DFT results

We ran PBEsol on Ti4Al3 [P6_3/m] (remark: without LO-TO splitting) and found that its highest Γ-point phonon frequency is 353 cm-1.

When Rh3CuZn2 [Cmmm] is calculated with PBEsol (remark: without LO-TO splitting), the highest Γ-point phonon frequency is 255 cm-1.

When Mg2YPd4Al [R-3m] is calculated with PET-OMAD-S (machine-learned potential) (remark: without LO-TO splitting), the highest Γ-point phonon frequency is 320 cm-1.

When Mn6Rh5Pd [Cmmm] is calculated with PBEsol (remark: without LO-TO splitting), the highest Γ-point phonon frequency is 286 cm-1.

When MoIrAl [Imma] is calculated with PET-OMat-S (machine-learned potential) (remark: without LO-TO splitting), the highest Γ-point phonon frequency is 376 cm-1.

We ran MACE-MPA-0+D3(BJ) (machine-learned potential) on Lu2Ge2O7 [C2/m] (remark: without LO-TO splitting) and found that its highest Γ-point phonon frequency is 927 cm-1.

When CsCrVCl6 [P312] is calculated with PBEsol (remark: without LO-TO splitting), the highest Γ-point phonon frequency is 305 cm-1.

We ran MACE-MPA-0 (machine-learned potential) on V2CoNi2Si4 [I4mm] (remark: without LO-TO splitting) and found that its highest Γ-point phonon frequency is 326 cm-1.

We ran PBEsol on Hf2Pt3Pd [P4mm] (remark: without LO-TO splitting) and found that its highest Γ-point phonon frequency is 176 cm-1.

We ran PBEsol on Mg3Pd2Ag3 [P-62m] (remark: without LO-TO splitting) and found that its highest Γ-point phonon frequency is 299 cm-1.

We ran PET-OMAD-S (machine-learned potential) on Sc2Au2Zn3 [C2/m] (remark: without LO-TO splitting) and found that its highest Γ-point phonon frequency is 224 cm-1.

When VMo11 [Immm] is calculated with PET-MAD-S 1.6 (machine-learned potential) (remark: without LO-TO splitting), the highest Γ-point phonon frequency is 229 cm-1.

We ran PET-MAD-S 1.6 (machine-learned potential) on In2F3 [C2/m] (remark: without LO-TO splitting) and found that its highest Γ-point phonon frequency is 390 cm-1.

When AuAg2Sn [I-4m2] is calculated with MACE-MPA-0 (machine-learned potential) (remark: without LO-TO splitting), the highest Γ-point phonon frequency is 119 cm-1.

When Y2CuAl3 [P3m1] is calculated with PBEsol (remark: without LO-TO splitting), the highest Γ-point phonon frequency is 372 cm-1.

When Rb2LiTiCl6 [P-3m1] is calculated with PBEsol (remark: without LO-TO splitting), the highest Γ-point phonon frequency is 392 cm-1.